Simulation summary

crystal & system & functional & remark & BDE at 0 K [eV] \\
\hline
gas-phase dissociation BCl2(NHMe) → BCl(NHMe) + Cl & - & PBE0-D3(BJ)//ωB97X-D3(BJ) & not checked against measurements & 5.11 \\
the gas-phase dissociation TiCpF → TiF + Cp & - & ωB97M-V//ωB97X-D3(BJ) & not checked against measurements & 4.39 \\
the gas-phase dissociation CuCl(N2) → Cu(N2) + Cl & - & PBE0-D3(BJ)//ωB97X-D3(BJ) & not checked against measurements; a ligand is only loosely held, with no true bond & 4.71 \\
the gas-phase dissociation SiH3O → SiH3 + O & parent molecule: siloxy radical & CCSD(T)//ωB97X-D3(BJ) & not checked against measurements & 4.51 \\
NiO + Br channel of gas-phase NiOBr dissociation & - & PBE0-D3(BJ)//ωB97X-D3(BJ) & not checked against measurements & 3.12 \\
loss of H2O from InH(OH2) to give InH in the gas phase & - & CCSD(T)//ωB97X-D3(BJ) & not checked against measurements & 0.24 \\
gas-phase dissociation B(CH2SiMe3)Cl2 → B(CH2SiMe3)Cl + Cl & - & r²SCAN-D4//ωB97X-D3(BJ) & not checked against measurements & 5.08 \\
the gas-phase dissociation ZnCl(OCH2CF3) → ZnCl + OCH2CF3 & - & r²SCAN-D4//ωB97X-D3(BJ) & not checked against measurements & 3.55 \\
CBr3 + I channel of gas-phase CBr3I dissociation & - & CCSD(T)//ωB97X-D3(BJ) & not checked against measurements & 1.65 \\
gas-phase dissociation tBuF → CH3CFCH3 + CH3 & parent molecule: tert-butyl fluoride & r²SCAN-D4//ωB97X-D3(BJ) & not checked against measurements & 3.41 \\
gas-phase dissociation RhCp(CO) → Rh(CO) + Cp & - & B2GP-PLYP-D3(BJ)//ωB97X-D3(BJ) & not checked against measurements; a ground state's spin is unsure & 3.18 \\
loss of NH2 from ZnCl(NH2) to give ZnCl in the gas phase & - & r²SCAN-D4//ωB97X-D3(BJ) & not checked against measurements & 3.33 \\
gas-phase dissociation Sn(iPr) → Sn + iPr & - & PBE0-D3(BJ)//ωB97X-D3(BJ) & not checked against measurements; an atom's spin-orbit lowering may be too small & 1.79 \\
gas-phase dissociation Me2SO → CH3S(O)CH2 + H & parent molecule: dimethyl sulfoxide & CCSD(T)//ωB97X-D3(BJ) & not checked against measurements & 4.32 \\
reaction LuO(g) → Lu(g) + O(g) & - & B2GP-PLYP-D3(BJ)//ωB97X-D3(BJ) & not checked against measurements; includes a large, rough spin-orbit shift; an atom's spin-orbit lowering may be too small & 6.86 \\
CHF2 + H channel of gas-phase CH2F2 dissociation & - & PBE0-D3(BJ)//ωB97X-D3(BJ) & not checked against measurements & 4.11 \\